crystal & case & method & remark & quadrupole coupling C_Q of ⁶⁷Zn [MHz] \\
\hline
a-In-Zn-O (cation ratio In:Zn = 2:1) & Zn atom (bonded to 5 O at 1.99 to 2.24 Å), defect-free, melt-quenched sample 7 & HSE06 on r2SCAN geometries & such values missed their lab check; a learned potential made the glass & 11.6 \\